First-principles data

amorphous Ge42Si14Te27Se17 | r²SCAN (remark: a learned potential made the glass) | static dielectric constant 17.355